## ReCoB (Pnma, #62)
GGA-PBEsol results
crystallographic density Dx: 14.57 g/cc
density of states at the Fermi energy: 0.64 per eV per atom